Simulation summary

Formula; Case; Functional; Remark; Thermodynamic energy threshold E_thr at 0 K [eV]
electron-impact ion-pair formation from gas-phase H2O2 giving HO2⁺ and H⁻; parent molecule: hydrogen peroxide; ωB97M-V//ωB97X-D3(BJ); not checked against measurements; 14.05
gas-phase dissociative electron attachment e⁻ + Hdmae → CH2NMe2 + CH2OH⁻; parent molecule: 2-dimethylaminoethanol; PBE0-D3(BJ)//ωB97X-D3(BJ); not checked against measurements; 3.62
gas-phase electron–CCl2BrI collision process yielding the CCl2Br⁺ fragment ion, a neutral I atom and 2 free electrons; -; ωB97M-V//ωB97X-D3(BJ); -; 9.48
gas-phase dissociative ionization e⁻ + 1,3-C4F6 → CF2CFCFCF⁺ (rearranged) + F + 2 e⁻; parent molecule: hexafluoro-1,3-butadiene; r2SCAN-D4//ωB97X-D3(BJ); -; 12.51
the gas-phase dissociative electron attachment e⁻ + ZrCl(NH2)2 → ZrCl(NH2) + NH2⁻; -; PBE0-D3(BJ)//ωB97X-D3(BJ); "not checked against measurements; a ground state's spin is unsure"; 3.92
gas-phase dissociative electron attachment e⁻ + Si(OH)(OEt) → Si(OEt)⁻ + OH; -; r2SCAN-D4//ωB97X-D3(BJ); not checked against measurements; 4.54
gas-phase dissociative electron attachment e⁻ + InMe3(NH3) → InMe2(NH3) + CH3⁻; -; B2GP-PLYP-D3(BJ)//ωB97X-D3(BJ); not checked against measurements; 2.82
gas-phase ion-pair formation e⁻ + Se(SiMe3)F → Se(SiMe3)⁺ + F⁻ + e⁻; -; PBE0-D3(BJ)//ωB97X-D3(BJ); not checked against measurements; 8.39
the gas-phase dissociative electron attachment e⁻ + SiF2Cl → SiFCl⁻ + F; -; B2GP-PLYP-D3(BJ)//ωB97X-D3(BJ); not checked against measurements; 3.85
gas-phase ion-pair formation e⁻ + Si(NMe2)(OMe) → Si(OMe)⁺ + NMe2⁻ + e⁻; -; PBE0-D3(BJ)//ωB97X-D3(BJ); not checked against measurements; 9.77
gas-phase dissociative ionization e⁻ + InMe(iBu) → In(iBu)⁺ + CH3 + 2 e⁻; -; B2GP-PLYP-D3(BJ)//ωB97X-D3(BJ); not checked against measurements; 7.79
the gas-phase dissociative electron attachment e⁻ + Zr(NH2)3 → Zr(NH2)2 + NH2⁻; -; ωB97M-V//ωB97X-D3(BJ); "not checked against measurements; a ground state's spin is unsure; spin-contaminated"; 3.81
gas-phase ion-pair formation e⁻ + SnMe4 → SnMe3⁺ + CH3⁻ + e⁻; -; PBE0-D3(BJ)//ωB97X-D3(BJ); not checked against measurements; 9.26
the gas-phase dissociative ionization e⁻ + GaH2Et → GaHEt⁺ + H + 2 e⁻; -; B2GP-PLYP-D3(BJ)//ωB97X-D3(BJ); not checked against measurements; 9.61
gas-phase dissociative electron attachment e⁻ + ScCl2(SMe) → ScCl2⁻ + SMe; -; ωB97M-V//ωB97X-D3(BJ); not checked against measurements; 2.04
Br-loss channel forming CH⁻ in DEA to gaseous CHBr; -; ωB97M-V//ωB97X-D3(BJ); "not checked against measurements; a ground state's spin is unsure"; 2.07
gas-phase dissociative ionization e⁻ + i-C4H10 → iBu⁺ (rearranged) + H + 2 e⁻; parent molecule: isobutane; PBE0-D3(BJ)//ωB97X-D3(BJ); -; 10.59
gas-phase dissociative ionization e⁻ + TaO(OMe)2 → Ta(OMe)2⁺ + O + 2 e⁻; -; PBE0-D3(BJ)//ωB97X-D3(BJ); "not checked against measurements; a ground state's spin is unsure"; 14.13
gas-phase electron-impact dissociative ionization CHFCl2 + e⁻ → F⁺ + CHCl2 + 2e⁻; -; PBE0-D3(BJ)//ωB97X-D3(BJ); -; 21.91
gas-phase dissociative attachment (e + GeH2(NH2) → NH2 + GeH2⁻); -; B2GP-PLYP-D3(BJ)//ωB97X-D3(BJ); not checked against measurements; 1.55
gas-phase dissociative ionization e⁻ + Al(OMe) → Al + OCH3⁺ (rearranged) + 2 e⁻; -; CCSD(T)//ωB97X-D3(BJ); not checked against measurements; 12.23
the gas-phase dissociative ionization e⁻ + PHBr2 → PBr2 + H⁺ + 2 e⁻; -; r2SCAN-D4//ωB97X-D3(BJ); not checked against measurements; 16.49
the gas-phase dissociative ionization e⁻ + Mg(SH)2 → Mg(SH)⁺ + SH + 2 e⁻; -; PBE0-D3(BJ)//ωB97X-D3(BJ); not checked against measurements; 10.81
the gas-phase ion-pair formation e⁻ + SiF2(NH2) → SiF2⁺ + NH2⁻ + e⁻; -; ωB97M-V//ωB97X-D3(BJ); not checked against measurements; 12.50